First-principles data

r²SCAN gives amorphous Ga₂Zn₂O₅ on a 4H-SiC substrate (remark: a learned potential made the glass) an insulator density of 5.044 g/cm³ and an electronic dielectric constant of the gate insulator of 3.634.
r²SCAN predicts that amorphous Hf₀.₈Be₀.₂O₁.₈ on a 4H-SiC substrate (remark: a learned potential made the glass) has an insulator density of 8.361 g/cm³ and an electronic dielectric constant of the gate insulator of 3.982.
r²SCAN predicts that amorphous Y₀.₉Zn₀.₁O₁.₄₅ on a GaN substrate (remark: a learned potential made the glass) has an insulator density of 4.930 g/cm³ and an electronic dielectric constant of the gate insulator of 3.766.
r²SCAN gives amorphous Zr₀.₇Mg₀.₃O₁.₇ on an InGaAs₂ substrate (remark: a learned potential made the glass; this method failed its lab check) an insulator density of 4.769 g/cm³ and an electronic dielectric constant of the gate insulator of 4.091.
r²SCAN predicts that amorphous B₀.₆Nb₀.₄O₁.₉ on a 4H-SiC substrate (remark: a learned potential made the glass) has an insulator density of 2.667 g/cm³ and an electronic dielectric constant of the gate insulator of 2.859.
r²SCAN predicts that amorphous LuN₀.₁₄O₁.₂₉ on a 4H-SiC substrate (remark: a learned potential made the glass) has an insulator density of 9.462 g/cm³ and an electronic dielectric constant of the gate insulator of 3.978.
r²SCAN gives amorphous B₀.₈Sc₀.₂O₁.₅ on a Ge substrate (remark: a learned potential made the glass; this method failed its lab check) an insulator density of 2.054 g/cm³ and an electronic dielectric constant of the gate insulator of 2.388.
r²SCAN gives amorphous Nd0.6Sc0.4O1.5 on GaN (remark: a learned potential made the glass) an insulator density of 5.557 g/cm³ and an electronic dielectric constant of the gate insulator of 4.064.